Calculations on the beryllium-yttrium pair (Be_Al–Y_Al) in 2H-AlN (energetically preferred configuration in each charge state) with HSE06 hybrid DFT (remark: not checked against measurements) yield a relaxation volume (charge 0) of 6.8 Å³, a slope of the formation energy with tensile biaxial strain in the (001) plane (charge 0) of -157 meV/%, a slope of the formation energy with tensile strain under uniaxial stress along [100] (charge 0, minimum over orientations) of -86 meV/% and a slope of the formation energy with tensile strain under uniaxial stress along [100] (charge 0, maximum over orientations) of -29 meV/%.

Calculations on cleavage along the (110) plane of SnBaO3 in Pm-3m (cubic perovskite, a cut that splits one atomic plane's atoms between the two sides, O outermost on both sides) with PBEsol on rescaled r2SCAN geometries (remark: not checked against measurements; may depend on the slab's thickness) yield a relaxed work of separation (both faces together, in the 1×1 cell) of 2.61 J/m².

With collision-limit rate theory on CCSD(T)//ωB97X-D3(BJ), we obtain for the gas-phase protolysis AlF3 + CH3CH2OH → Al(CH3CH2O)F2 + HF (remark: the same calculation in ωB97M-V missed its lab check on rates; no saddle was found, and the real rate may be far lower; the pair may be trapped as a complex) a log10 of an upper bound on the rate constant in cm³ molecule⁻¹ s⁻¹ (100 °C, high-pressure limit) of -15.4, a log10 of an upper bound on the rate constant in cm³ molecule⁻¹ s⁻¹ (200 °C, high-pressure limit) of -14.2, a log10 of an upper bound on the rate constant in cm³ molecule⁻¹ s⁻¹ (300 °C, high-pressure limit) of -13.4 and a log10 of an upper bound on the rate constant in cm³ molecule⁻¹ s⁻¹ (400 °C, high-pressure limit) of -12.8.

With harmonic transition-state theory on RPBE//rev-vdW-DF2, we obtain for the dissociation of adsorbed RuF5 into adsorbed RuF4 and F on C2H5-precovered Ru(0001) (4.9 C2H5 per nm²) (slab area 1.02 × 10⁻¹⁴ cm² per cell) (remark: the layer has a lower arrangement that the search missed; the search may have missed a lower arrangement of the layer; any barrier to entering the layer is left out; may be too fast, as any rise to the separated fragments isn't counted; further bonds break past the saddle) a log10 of the reaction probability per collision from the gas (300 °C, if the layer doesn't block it) of 0.0.

With r2SCAN meta-GGA, we obtain for the calcium-silicon pair (Ca_Ga–Si_Ga) in wurtzite GaN (charge 0, C1 symmetry, local vibrational mode: the 6th highest of 9, mostly of atoms other than the defect's Si, in a phonon gap) (remark: its lab check passed, but had no case like this) a harmonic wavenumber of 510 cm-1.

Calculations on a wurtzite-phase Al0.67Sc0.33N (0001) layer between two grounded Ru (0001) contacts (8 cation planes thick, ordered alloy with zigzag chains of the rarer cation, hcp Ru strained to fit the film, abrupt single-domain model, with 1/3 N added for each outermost cation at its top interface, at the top electrode) with PBEsol on r2SCAN+rVV10 geometries (remark: the same calculation in r2SCAN+rVV10 missed its lab check; includes any change in the interface's bonding) yield a change in the electron barrier on polarization switching (pointing away from the electrode minus toward it) of 0.04 eV.

Calculations on gaseous SbMe2(NEtMe) (name: (ethylmethylamido)dimethylantimony) with binary-encounter-Bethe (BEB) theory on Hartree-Fock orbitals with an ωB97M-V threshold (remark: not checked against measurements) yield a total electron-impact ionization cross section at 50 eV of 20.2 Å², a total electron-impact ionization cross section at 70 eV of 21.1 Å², a total electron-impact ionization cross section at 100 eV of 20.3 Å², a total electron-impact ionization cross section at 200 eV of 15.7 Å², a total electron-impact ionization cross section at 500 eV of 9.08 Å² and a total electron-impact ionization cross section at 1000 eV of 5.46 Å².

With r2SCAN on HSE06 geometries, we obtain for Bi on Y's site in cubic Y2O3 in Ia-3 (charge -3, spin 1/2, on the Y site with 6 O at a mean 2.28 Å, about C1 symmetry, nucleus: Y with 6 O at 2.13 to 2.48 Å, 3.28 Å from the atom with the most spin) (remark: this charge is never the stable one) a net spin on the atom (in its Voronoi cell) of 0.082 electrons.

With r2SCAN with half a core hole, we obtain for the O atom (of those within 4 Å) whose 1s level changes most at an O vacancy (charge +2) in amorphous InGaZnO4 cooled from the melt at 3 K/ps (remark: such values missed their lab check; a learned potential made the glass; some sites aren't minima in HSE06; some sites include a lasting rearrangement of the glass) a shift of the onset of the O K-edge absorption (relative to the same atom without the defect, mean over the 4 sites where it's bonded to 2 In and 2 Ga) of 0.28 eV, a shift of the onset of the O K-edge absorption (relative to the same atom without the defect, mean over the 5 sites where it's bonded to 2 In, 1 Ga and 1 Zn) of 0.27 eV, a shift of the onset of the O K-edge absorption (relative to the same atom without the defect, mean over the 3 sites where it's bonded to 3 In) of -0.68 eV, a shift of the onset of the O K-edge absorption (relative to the same atom without the defect, mean over the 3 sites where it's bonded to 1 In, 2 Ga and 1 Zn) of 0.38 eV, a shift of the onset of the O K-edge absorption (relative to the same atom without the defect, mean over the 4 sites where it's bonded to 1 In, 1 Ga and 1 Zn) of -0.45 eV and a shift of the onset of the O K-edge absorption (relative to the same atom without the defect, mean over the 4 sites where it's bonded to 1 In, 1 Ga and 2 Zn) of -0.20 eV.

With PBEsol on HSE06 geometries, we obtain for Ti on Zr's site next to interstitial O in monoclinic ZrO2 in P21/c (charge -1, spin 1/2, about C1 symmetry, nucleus: Zr with 8 O at 2.07 to 2.35 Å, 2.13 Å from the atom with the most spin) (remark: this charge is never the stable one) a quadrupole coupling eQVzz/h of ⁹¹Zr of 25.2 MHz and a net spin on the atom (in its Voronoi cell) of -0.012 electrons.

Calculations on In at the coincidence interface of Ru(0001) with β-Si3N4(0001) (one solute atom per 1.58 nm², matched at 25:3 surface cells, rotated by 30°, Si3N4 strained by 2.6% and 2.6%) with r2SCAN meta-GGA (remark: not checked against measurements; an idealized interface, with no sites tried inside the Si3N4; may not be fully relaxed; the fracture surfaces are metastable; includes a transfer of charge that parted faces wouldn't have) yield a free-surface segregation energy from a substitutional site in bulk Ru (negative if bound) (solute on the Si3N4 fracture surface) of -1.48 eV.

Calculations on Si–Si bond breaking by HF attack on SiH(SiH3)2-SiH3 in water (cluster model for Si) (+1 explicit H2O, [etchant] = 1 M, associative route) with LC-ωPBE-D3(BJ)/SMD//B3LYP-D4 (remark: this method missed its lab check; the change with temperature is unreliable) yield a log10 of the Eyring rate per bond in s⁻¹ (80 °C, 1 mol/L of etchant) of -14.3.

Calculations on the gas-phase dissociative ionization e⁻ + NbF4(NEtMe) → NbF3(NEtMe) + F⁺ + 2 e⁻ with PBE0-D3(BJ)//ωB97X-D3(BJ) (remark: not checked against measurements) yield a thermochemical threshold energy at 0 K of 22.57 eV.

With GGA-PBEsol, we obtain for Cl diffusion along the Σ11 (113)[1-10] symmetric tilt grain boundary in fcc Au (remark: the same calculation in r2SCAN missed its lab check) an activation energy including any defect formation (along [1-10]) of 0.89 eV, an activation energy including any defect formation (along [33-2]) of 1.25 eV, an activation energy in the easiest direction minus the bulk's of 0.01 eV and an activation energy in the easiest direction minus the bulk's, plus the segregation energy of -0.45 eV.

With ωB97X-D3(BJ), we obtain for the product complex of the gas-phase ligand exchange Ta((CH3)3CN)(N(CH3)2)3 + SiH2I2 → Ta((CH3)3CN)(N(CH3)2)2I + SiH2IN(CH3)2 (singlet state) a Si-N distance (bond that the reaction forms) of 1.82 Å and a Si-N Mayer bond order (bond that the reaction forms) of 0.82.

Calculations on Te_Sb at the Sb core of the 30° Shockley partial dislocation in GaSb in F-43m (Burgers vector 1/6⟨112⟩, line along ⟨110⟩, glide plane (111), core structure: glide set, with its core atoms paired along the line, one defect per 17.3 Å of line) with HSE06 on r2SCAN geometries (remark: the same calculation in r2SCAN missed its lab check in Si; includes the potential of a charged line, which depends on the cell; an electronic state is unsure) yield a binding energy to the dislocation (positive if they attract, Fermi level at mid-gap, charge -1 at the core and +1 in the bulk) of 0.37 eV and a binding energy to the dislocation (positive if they attract, charge +1) of -0.02 eV.

With r2SCAN+rVV10, we obtain for an MFM capacitor at V = 0 (film: Pca21 Hf0.5Zr0.5O2 (001), both electrodes: TaN (111) with Ta termination) (ordered-alloy film of 8 cation layers, rocksalt TaN strained to the film lattice, monodomain with sharp interfaces, P relative to cubic fluorite, 1/2 F added per outermost cation at the top interface, P directed toward the top electrode) (remark: the same calculation in HSE06 missed its lab check; an electrode reconstructed) an electron barrier (interface that the polarization points away from) of 1.02 eV, an electron barrier (interface that the polarization points toward) of 0.79 eV, a hole barrier (interface that the polarization points away from) of 3.60 eV and a hole barrier (interface that the polarization points toward) of 3.83 eV.

Calculations on Al(CH3)2* → Al(CH3)* + CH3* on the Al/Co-terminated CoAl(110) surface with 14.3 preadsorbed Al atoms/nm² (slab area 0.91 × 10⁻¹⁴ cm² per cell) with harmonic transition-state theory on RPBE//rev-vdW-DF2 (remark: an adsorbed state may be short-lived; no saddle, as the path falls straight to the products) yield a log10 of the forward rate constant in s⁻¹ (200 °C) of 12.3, a log10 of the forward rate constant in s⁻¹ (300 °C) of 12.3 and a log10 of the forward rate constant in s⁻¹ (400 °C) of 12.2.

Calculations on the reaction HF(g) → HF(surface, split or whole) on low quartz SiO2(0001) with 9.7 F per square nanometre plus 2.8 adsorbed HF per square nanometre (periodic surface cell, 1.44 nm² in area) with r2SCAN+rVV10 (remark: not checked against measurements; a rebuilt layer, which a real surface needn't reach) yield a mean reaction energy (from zero up to this coverage) of -0.60 eV and a mean reaction energy (from 1.4 per nm² up to this coverage) of -0.64 eV.

Calculations on tungsten as a solute on the (111) face of Rh in Fm-3m (unreconstructed vicinal (332) surface, close-packed B-type steps (triangular microfacet), terrace width 12.3 Å, one W atom per 8.0 Å of step length) with RPBE on rescaled PBEsol geometries (remark: the same calculation in r2SCAN+rVV10 missed its lab check; a single point with large forces left, so relaxing it would change the energy) yield a binding energy to the step (from its best terrace site to its best step site, positive if it gathers at steps) of 0.60 eV, a change in the step energy per length (on moving the W from the terrace to the step) of -74 meV/Å, a log10 of the ratio of its best step site's occupancy to its best terrace site's (dilute Boltzmann estimate at 25 °C) of 10.2, a log10 of the ratio of its best step site's occupancy to its best terrace site's (dilute Boltzmann estimate at 200 °C) of 6.4 and a log10 of the ratio of its best step site's occupancy to its best terrace site's (dilute Boltzmann estimate at 400 °C) of 4.5.

With r2SCAN meta-GGA, we obtain for N on O's site next to a vacancy of O in α-Al2O3 in R-3c (net spin 0 μB at charge +3 and 1 μB at charge +2, in a metastable form at charge +3) (remark: one vibration describes it poorly; one charge would lose its carrier to a band; from an extrapolated curve; such values missed their lab check) a Huang Rhys factor (charge +3, from the geometry of charge +2) of 22.

Calculations on Mg at the Ru/TiN coincidence phase boundary, (0001) plane of Ru against the Ti-terminated (111) plane of TiN (area per solute 1.01 nm², supercell with 16:13 surface cells, rotation angle 13.9°, in-plane strains in TiN of 0.3% and 0.3%) with RPBE (remark: the same calculation in r2SCAN missed its lab check; an idealized interface, with no sites tried inside the TiN; the conductor would break within itself first) yield a Rice-Wang change in the work of separation per solute atom (negative if embrittling) (solute on the TiN fracture surface) of -0.70 eV.

With r2SCAN+rVV10, we obtain for a bilayer of GaSe-type Ga2SSe (S-Ga-Ga-Se from the bottom) on SnS2 with its upper layer shifted 7/12 of the cell's long diagonal from AbC CaaC stacking (A/B/C positions listed from the lowest plane, anions capitalized, commensurate cell from straining to a common lattice, AbC AbbA is at 1/3) (remark: not checked against measurements) an energy relative to AbC AbbA stacking of 7.85 meV per unit cell, an interlayer spacing between the facing atomic planes of 3.188 Å and an electrostatic potential step (vacuum above minus below) of 246.3 mV.

Calculations on In on P's site in zinc-blende InP in F-43m (charge +4, atom: In with 3 P at 2.87 to 2.88 Å and 6 In at 3.07 to 3.57 Å, part of the defect) with r2SCAN ΔSCF (remark: such values missed their lab check, which had only other elements; one k-point can split like atoms by about 0.3 eV) yield a core-level In 3d binding-energy shift (relative to the perfect crystal) of 1.64 eV, an initial-state part of the In 3d shift (relative to the perfect crystal) of 1.79 eV and a final-state (screening) part of the In 3d shift (relative to the perfect crystal) of -0.15 eV.

With DD-PBE0 on HSE06 geometries, we obtain for Ca on Hf's site next to Sn on Hf's site in monoclinic HfO2 in P21/c (charge -1, spin 1/2, about C1 symmetry, nucleus: O with 1 Sn at 2.00 Å, 1 Hf at 2.09 Å, 1 O at 2.16 Å and 1 Ca at 2.44 Å, with the most spin) (remark: this charge is never the stable one) an isotropic ¹⁷O hyperfine coupling a of -44.7 MHz, an axial ¹⁷O hyperfine coupling b (A∥ = a + 2b) of -78.6 MHz and a net spin on the atom (in its Voronoi cell) of 0.488 electrons.

With r2SCAN meta-GGA, we obtain for B at an W site in a-W50Si20N30 (mean value over the sites sampled) (remark: not checked against measurements; a learned potential made the glass; some hops don't start from their lowest state; the glass settled further at some sites; sites were chosen for an easy hop of the host's atom) a barrier to hop into a neighbouring W vacancy of 1.56 eV.

Calculations on a Ti atom (bonded to 6 N at 1.77 to 2.42 Å; bonded to the added N; 0.3 Å outside the electrode's outer plane) at N on O's site (2.0 Å into the amorphous Ta2O5 from the electrode's outer plane) in a stack of amorphous Ta2O5 between TiN(001) electrodes with 5.2 more O per nm² with LAK ΔSCF on r2SCAN geometries (remark: atoms' shifts narrowly missed their lab check; one small model of the interface) yield a core-level Ti 2p3/2 binding energy (from the Fermi level, calibrated to one measured line) of 455.47 eV and a core-level Ti 2p binding-energy shift (relative to the mean line inside the electrode without the defect) of 0.55 eV.

With r2SCAN+rVV10, we obtain for Tm:HfO2 in the non-polar Pbcn phase, with Tm on 6.25% of cation sites and compensating V_O on 1.56% of O sites (fully relaxed, single Hf30Tm2O63 SQS) a volume per cation site of 36.43 Å³.

With binary-encounter-Bethe (BEB) theory on G0W0 levels//ωB97X-D3(BJ), we obtain for gaseous SiH3 (name: silyl radical) (remark: this method missed its lab check) a peak total electron-impact ionization cross section of 5.03 Å².

Calculations on an O atom (bonded to 1 In, 1 Ga and 1 Zn; 2.11 Å from the defect) at interstitial H (charge +1; as a hydroxyl; nearest metals Ga at 2.5 Å, In at 2.5 Å, Ga at 2.8 Å, Zn at 2.9 Å and In at 2.9 Å) in amorphous In-Ga-Zn oxide (In:Ga:Zn = 2:1:3) with LAK on r2SCAN geometries (remark: such values missed their lab check; a learned potential made the glass) yield a quadrupole coupling C_Q of ¹⁷O of 4.27 MHz.

Calculations on the gas-phase reaction MoCp2 + Si(NH2)(OSiH3)3 → MoH(NHSi(OSiH3)3)Cp2 (second reactant: a molecular model of an amino group on oxide; surface modeled: silicon oxynitride) with ωB97M-V//ωB97X-D3(BJ) (remark: not checked against measurements) yield an activation enthalpy at 298 K (from separated reactants, triplet path) of 132.9 kJ/mol.

With r2SCAN meta-GGA, we obtain for a freestanding 1.24 nm thick membrane with (111) surface orientation, made of TiSi2 in Fddd (a the shortest and c the longest lattice parameter, 20-atomic-layer film, Si-terminated top and bottom by a cut 0.28 Å above the next Si layer, H coverage of 4.4 atoms/nm² as an ordered layer on the top face) a relaxed interlayer spacing (layers 1 and 2 from the top) of 0.369 Å, a relaxed interlayer spacing (layers 2 and 3 from the top) of 1.078 Å and a relaxed interlayer spacing (layers 3 and 4 from the top) of 0.071 Å.